formula & case & theory & remark & result \\
\hline
Ga dangling bond (backed by three N) with added NH2 near the interface of HfO2 on GaN(0001) & depth 0.7 Å in the GaN, Ga-polar (0001) face against HfO$_2$, interface 1 & TASK & one site in one model; one charge is only metastable; a lower structure may be missing; the passivant also bonds to other atoms; its depth differs with its charge; the same calculation in HSE06 missed its lab check & transition level above valence band of GaN (+1/0) -0.37 eV \\
substitutional N on the O site near the interface of Al$_2$SiO$_5$ on GaN(0001) & z = 0.8 Å into the a-Al$_2$SiO$_5$ from interface 1, GaN Ga face (0001) against amorphous Al$_2$SiO$_5$, coordinated by 2 Al and 1 Ga & DFT (r2SCAN) & one site in one model; not converged with the cell's size; the same calculation in HSE06 missed its lab check & transition level above valence band of GaN (+2/0) 0.63 eV \\
Ga vacancy point defect near the junction of GaN(0001) and Al$_{0.25}$Ga$_{0.75}$N lattice-coherent with it in the plane & 1.6 Å into Al$_{0.25}$Ga$_{0.75}$N off interface 1, where GaN presents its Ga face (0001) to Al$_{0.25}$Ga$_{0.75}$N, 4×N coordination & hybrid DFT (HSE06) & one site in one model; a metastable level; the defect moves or rebonds away from this site; this method missed its lab check & transition level above valence band of GaN (+3/+2) 1.00 eV; transition level below conduction band of GaN (+3/+2) 2.21 eV; transition level above valence band of Al0.25Ga0.75N (+3/+2) 1.20 eV; transition level below conduction band of Al0.25Ga0.75N (+3/+2) 2.51 eV \\
O vacancy with 2 N in place of 2 O beside it near the interface of SiO2 on the polar faces of GaN & amorphous SiO$_2$ on GaN(0001) (Ga face), interface no. 1, 0.7 Å from the interface into the SiO$_2$ & TASK & one site in one model; a metastable level in HSE06; involves a charge at which two N have bonded as N2 or its anion; the defect moves or rebonds away from this site; includes a wider rearrangement of the stack; its depth differs with its charge; the same calculation in HSE06 missed its lab check & transition level above valence band of GaN (+3/+2) 1.04 eV \\
an N vacancy with added 2 H near the interface of Al2O3 on GaN(0001) & 6.2 Å into the GaN from interface 2, the N face, (000-1), of GaN against Al2O3 & TASK & one site in one model; a metastable level in HSE06; the passivant doesn't stay bonded at the defect; the same calculation in HSE06 missed its lab check & transition level above valence band of GaN (+3/+2) 1.31 eV \\
(V_N + H) near the interface of polar-oriented GaN with overlying Si$_3$N$_4$ & depth 1.4 Å in the GaN, Ga-polar (0001) face against Si$_3$N$_4$, interface 1 & hybrid DFT (HSE06) & one site in one model; the passivant doesn't stay bonded at the defect; the defect moves or rebonds away from this site; its depth differs with its charge; this method missed its lab check & transition level above valence band of GaN (+2/+1) 2.04 eV; transition level above valence band of GaN (+1/0) 2.17 eV \\
Al-vacancy defect near the interface of pseudomorphically strained Al$_{0.5}$Ga$_{0.5}$N on GaN(0001) & GaN (000$\bar{1}$) N-face against Al$_{0.5}$Ga$_{0.5}$N, interface 2, 1.0 Å into Al$_{0.5}$Ga$_{0.5}$N, site bonded to 4 N & hybrid DFT (HSE06) & one site in one model; the defect moves or rebonds away from this site; not converged with the cell's size; this method missed its lab check & transition level above valence band of GaN (+3/0) 0.76 eV; transition level below conduction band of GaN (+3/0) 2.45 eV; transition level above valence band of Al0.5Ga0.5N (+3/0) 1.13 eV; transition level below conduction band of Al0.5Ga0.5N (+3/0) 3.02 eV \\